Calculated properties

GGA-PBEsol predicts that a neutral phosphorus vacancy defect (VP) in UPTe [I4/mmm] (30-atom simulation cell) has a mean density of states in a window of roughly ±0.4 eV centred on EF of 2.048 states/eV per atom, a spin polarisation of the electronic states near the Fermi level of 67.41 %, a M_tot per cell of 16.5 Bohr magnetons and a largest on-site spin moment of 1.577 Bohr magnetons.
r2SCAN meta-GGA predicts that Ti2CoNi2Si10 [R-3m] has a mean density of states in a window of roughly ±0.4 eV centred on EF of 0.276 states/eV per atom.
r2SCAN meta-GGA predicts that a neutral oxygen interstitial defect (Oᵢ) in Ag₆Cu₅Al [Amm2] (36-atom simulation cell) has a mean density of states in a window of roughly ±0.4 eV centred on EF of 0.273 states/eV per atom.
HSE06 hybrid DFT predicts that TaW₃ [P4/mmm] has a mean density of states in a window of roughly ±0.4 eV centred on EF of 0.327 states/eV per atom.
rev-vdW-DF2 gives neutral silver on the palladium site (AgPd) in PdAg [P-6m2] (36-atom simulation cell) a mean density of states in a window of roughly ±0.4 eV centred on EF of 0.479 states/eV per atom.
r2SCAN meta-GGA gives a neutral aluminum vacancy defect (VAl) in Sr₃AlO [Pm-3m] (40-atom simulation cell) a mean density of states in a window of roughly ±0.4 eV centred on EF of 0.539 states/eV per atom.
GGA-PBEsol predicts that substitutional sodium on the chromium site (NaCr) in C15 NbCr₂ [Fd-3m] (on 1 of 16 sublattice sites) has a mean density of states in a window of roughly ±0.4 eV centred on EF of 0.935 states/eV per atom.
HISS predicts that substitutional lanthanum on the strontium site (LaSr) (15-fold site) in Sr₃Ir₂Ga₄ [C2/m] (on 1 of 12 sublattice sites) has a mean density of states in a window of roughly ±0.4 eV centred on EF of 0.456 states/eV per atom.
r2SCAN meta-GGA gives a neutral native antimony interstitial (Sbᵢ) in Y₆Bi₂Sb₃Te [C2/m] (36-atom simulation cell) a mean density of states in a window of roughly ±0.4 eV centred on EF of 0.233 states/eV per atom.
WC gives Hf₆ZrNbN₈ [P3m1] a mean density of states in a window of roughly ±0.4 eV centred on EF of 0.264 states/eV per atom.
HSE06+D3(BJ) predicts that ZrW₂MoS₈ [Pmm2] has a mean density of states in a window of roughly ±0.4 eV centred on EF of 0.152 states/eV per atom.
HSE06+D3(BJ) gives a neutral selenium vacancy defect (VSe) (site 4 of 8) in Ta₃WSe₈ [Cm] (36-atom simulation cell) a mean density of states in a window of roughly ±0.4 eV centred on EF of 0.225 states/eV per atom.
MS-PBEl predicts that perovskite LaNiO₃ [R-3c] has a mean density of states in a window of roughly ±0.4 eV centred on EF of 0.269 states/eV per atom.
TM gives substitutional yttrium on the calcium site (YCa) in CaCo₄P₂ [P4₂/mnm] (on 1 of 4 sublattice sites) a mean density of states in a window of roughly ±0.4 eV centred on EF of 0.929 states/eV per atom.
GGA-PBEsol predicts that substitutional platinum on the gold site (PtAu) (site 2 of 3) in Au₆Si [P4/mmm] (on 1 of 24 sublattice sites) has a mean density of states in a window of roughly ±0.4 eV centred on EF of 0.344 states/eV per atom.
r2SCAN meta-GGA predicts that CrCo₄Ga₃ [P4/mmm] has a mean density of states in a window of roughly ±0.4 eV centred on EF of 0.476 states/eV per atom, a spin polarisation of the electronic states near the Fermi level of 44.54 % and a largest on-site spin moment of 1.800 Bohr magnetons.